Calculations on Cd at the Ga position (Cd_Ga) in a sheet of GaSF (substituted fraction x = 1/12) with r²SCAN+D3(BJ)-ATM (remark: doubtful: it includes the strain energy of another functional's geometry) yield a substitutional energy of 3.15 eV.
Calculations on Ga at the Zn position (Ga_Zn) in CaMgZn2Al2 (P-3m1, No. 164) (substituted fraction x = 1/12) with DFT-PBEsol yield a substitutional energy of -0.28 eV.
With SCAN, we obtain for Sr at the K position (Sr_K) (next to 2 K and 7 Sb) in KSb (P21/c, No. 14) (substituted fraction x = 1/16) (remark: doubtful: it includes the strain energy of another functional's geometry) a substitutional energy of -0.17 eV.
With r²SCAN+SOC, we obtain for Zn on a lattice site (Zn_Ag) (site 2 of 2) in 4H-metallic silver (substituted fraction x = 1/36) (remark: doubtful) a substitutional energy of -0.19 eV.
With DFT (r2SCAN), we obtain for O at the N position (O_N) (site 2 of 6) in ScGaAl4N6 (P3m1, No. 156) (substituted fraction x = 1/24) a substitutional energy of -0.79 eV.
With MACE-MPA-0 (machine-learned potential), we obtain for Ti substituting for Nb in Hf2NbC3 (P-3m1) (1 in 4) a substitutional energy of -0.44 eV.
Calculations on Ni at the Co position (Ni_Co) in Fe6CoPt (Pmmm, No. 47) (substituted fraction x = 1/4) with DFT-PBEsol yield a substitutional energy of 0.33 eV.
Calculations on Ag substituting for Cu in Mg5CuO6 (C2/m) (1 in 4) with DFT-PBEsol yield a substitutional energy of 1.45 eV.
Calculations on Pt at the Sc position (Pt_Sc) in discandium carbide (Sc2C) (P-3m1, No. 164) (substituted fraction x = 1/18) with PET-OMat-S (machine-learned potential) yield a substitutional energy of 0.30 eV.
Calculations on B at the Si position (B_Si) in gittinsite (CaZrSi2O7) (substituted fraction x = 1/6) with hybrid DFT (HSE06) yield a substitutional energy of 4.41 eV.
With DFT (r2SCAN), we obtain for I substituting for Te in Cu2HgSnTe4 (I-42m) (1 in 16) a substitutional energy of 0.27 eV.
With DFT (r2SCAN), we obtain for Se at the S position (Se_S) (next to 2 Cd and 2 Zn) in CdZnS2 (I-4m2, No. 119) (substituted fraction x = 1/16) a substitutional energy of 0.26 eV.
Calculations on Pt substituting for Ru in BaRuIn3 (R-3m) (1 in 7) with SevenNet-l3i5 (machine-learned potential) yield a substitutional energy of -1.05 eV.
With PET-MAD-S 1.6+D3(BJ) (machine-learned potential), we obtain for Br substituting for Te in W4SSe6Te (P3m1) (1 in 4) a substitutional energy of -0.14 eV.
With DFT (r2SCAN), we obtain for Se substituting for S in Pd2AgS3 (P-3m1) (1 in 18) a substitutional energy of 0.08 eV.
Calculations on Ge at the Si position (Ge_Si) in TiRuSi (Pnma, No. 62) (substituted fraction x = 1/8) with mBEEF (remark: doubtful: it includes the strain energy of another functional's geometry) yield a substitutional energy of 0.42 eV.
Calculations on Pt at the Ni position (Pt_Ni) in nickel diphosphide (NiP2) (Pnnm, No. 58) (substituted fraction x = 1/8) with DFT-PBEsol yield a substitutional energy of -0.48 eV.
Calculations on N at the B position (N_B) (9-fold site) in ZrNbB2 (C2, No. 5) (substituted fraction x = 1/14) with MS-PBEl yield a substitutional energy of 1.21 eV.
With DFT (r2SCAN), we obtain for Nb at the Co position (Nb_Co) in B2 CoFe (Pm-3m, No. 221) (substituted fraction x = 1/16) a substitutional energy of 1.38 eV.
Calculations on Br at the Se position (Br_Se) in SbSeCl (P63mc, No. 186) (substituted fraction x = 1/18) with BEEF-vdW (remark: doubtful) yield a substitutional energy of 0.04 eV.
With DFT (r2SCAN), we obtain for B at the C position (B_C) in Si5C (P-4m2, No. 115) (substituted fraction x = 1/8) (remark: doubtful) a substitutional energy of -0.36 eV.
With DFT-PBEsol, we obtain for K substituting for Na in Na2LiAu3 (P63/mmc) (1 in 12) a substitutional energy of 0.46 eV.
Calculations on Pd substituting for Rh in MgZrRh (Pnma) (1 in 8) with BEEF-vdW (remark: doubtful: it includes the strain energy of another functional's geometry) yield a substitutional energy of 0.23 eV.
With DFT-PBEsol, we obtain for Cl at the Se position (Cl_Se) (site 2 of 2) in Ba5SSe4 (Immm, No. 71) (substituted fraction x = 1/20) a substitutional energy of -0.31 eV.
Calculations on Li at the Cu position (Li_Cu) in SrAu4CuGa2 (R-3m, No. 166) (substituted fraction x = 1/4) with hybrid DFT (HSE06) yield a substitutional energy of -1.13 eV.
Calculations on Te substituting for Se (next to 6 La) in La4YSe5 (I4/mmm) (1 in 25) with hybrid DFT (HSE06) yield a substitutional energy of 1.03 eV.
Calculations on La substituting for Ba in BaPt3Cu2 (P6/mmm) (1 in 6) with DFT-PBEsol yield a substitutional energy of -1.18 eV.
Calculations on La at the Sr position (La_Sr) in SrMg2Au (Cmcm, No. 63) (substituted fraction x = 1/8) with DFT-PBEsol yield a substitutional energy of -0.08 eV.
Calculations on Zn at the Cu position (Zn_Cu) in La3Cu4Al4 (I-42m, No. 121) (substituted fraction x = 1/12) with DFT (LDA) (remark: doubtful: it includes the strain energy of another functional's geometry) yield a substitutional energy of -0.14 eV.
Calculations on Pb at the Sb position (Pb_Sb) in a sheet of ScSbSe3 (substituted fraction x = 1/4) with hybrid DFT (HSE06) (remark: doubtful: it includes the strain energy of another functional's geometry) yield a substitutional energy of 0.05 eV.
With MACE-MPA-0 (machine-learned potential), we obtain for Cd substituting for Ag in Ti2Pd3Ag (P4mm) (1 in 4) a substitutional energy of -0.06 eV.
Calculations on Pb at the Sb position (Pb_Sb) in ZrSbSe (C2/m, No. 12) (substituted fraction x = 1/10) with hybrid DFT (HSE06) yield a substitutional energy of 1.04 eV.